{"formula": "Hf₆TcFe₅", "sg": "Immm", "xc": "DFT (r2SCAN)", "K0 [GPa]": 184}
{"formula": "Th₃B₂C₃", "sg": "Cmmm", "xc": "r2SCAN+rVV10", "mass per unit volume [g/cm^3]": 9.98, "E_coh [eV/atom]": 7.38, "electronic DOS g(EF) [per eV per atom]": 0.326, "measured": "Th3B2C3 (P2/m): density = 9.94 g/cm³ (from unit cell)"}
{"formula": "AlGeO₃", "sg": "P3̄1m", "xc": "hybrid DFT (HSE06)", "bulk modulus K at the HSE06 level [GPa]": 147.5, "shear modulus calculated with the HSE06 hybrid functional [GPa]": 78, "modulus of elasticity (HSE06) [GPa]": 200}
{"formula": "NiPdSi₂", "sg": "P2₁/m", "xc": "PBEsol+DMFT at 600 K with a fixed double counting, paramagnetic", "DMFT bandgap Eg in the PM phase [eV]": 0.0, "DMFT mass enhancement": 1.10, "Sommerfeld constant per formula unit calculated within DMFT [mJ/(mol K²)]": 3.3, "largest unscreened (instantaneous) local moment along one axis within DMFT [μ_B]": 0.98, "largest screened local moment along one axis from paramagnetic DMFT [μ_B]": 0.02}